Computed values

Formula, Symmetry, System, Theory, Remark, Result
Pt3SSe3Te2, P3m1, "point defect Se_Te^{0} (site 2 of 2), relative to the pure elements, supercell of 36 atoms", MACE-MPA-0 (machine-learned potential), doubtful: it includes the strain energy of another functional's geometry, ΔE_f -0.21 eV
SnCuO2, P4mm, "freestanding sheet, 1L", LDA, doubtful, D(E) averaged from about 0.2 eV below to about 0.2 eV above E_F 0.280 states/eV per atom
SnGeSi6O16, C2/m, -, PBEsol, -, cell volume per atom 8.6 Å^3/atom
rhombohedral BaTiO3, R3m, "In substituting for Ti, 1 in 7", PBEsol, -, a-axis length 5.679 Å; c 6.962 Å; mean dopant-site bond length (CN = 6) 2.142 Å; relative change in mean atomic volume 2.128 %
HfTiN2 (11-20), P-6m2, 6.0 Å thick film, PET-MAD-S 1.6 (machine-learned potential), -, specific surface energy 2.75 J/m²
FePd (10-10), R-3m, 6.3 Å thick film, AM05, doubtful: it includes the strain energy of another functional's geometry, specific surface energy 2.06 J/m²
Ta3NbC4, Cmmm, "point defect Pb_Ta (site 2 of 2), 1 out of 12", r2SCAN, -, a-axis length 6.383 Å; unit-cell parameter b 9.008 Å; c 3.180 Å; mean dopant-site bond length (CN = 6) 2.337 Å; relative change in mean atomic volume 2.564 %
MoN, P63/mmc, "neutral Mo vacancy (site 1 of 2), 32-atom cell, Mo-rich", PBE+rVV10L, doubtful: it includes the strain energy of another functional's geometry, ΔE_f 0.89 eV
rhombohedral Bi (0001), -, 3.9 Å thick film, WC, -, E_vac − E_CBM 3.92 eV
FeNi2 (110), I4/mmm, 7.1 Å thick film, SevenNet-l3i5 (machine-learned potential), -, specific surface energy 2.03 J/m²
ZrHf2S6, -, freestanding sheet, PBEsol, -, a-axis length 3.610 Å; unit-cell parameter b 9.531 Å; average nearest-neighbor distance 2.528 Å; height difference Δz between the highest and lowest atoms 2.898 Å; mean Zr–neighbor distance (6 nearest neighbors) 2.548 Å
Na4ZrCO6 (100), C2, 14.0 Å thick film, PBE, -, specific surface energy 0.45 J/m²